Ti diffusion along the Σ7 (0001) twist grain boundary in hcp Ru / r2SCAN (remark: this method missed its lab check) / diffusion barrier of the Ti_RuV_Ru pair along [3$\bar{1}$$\bar{2}$0] 1.96 eV / diffusion barrier of the Ti_RuV_Ru pair along [$\bar{1}$5$\bar{4}$0] 1.96 eV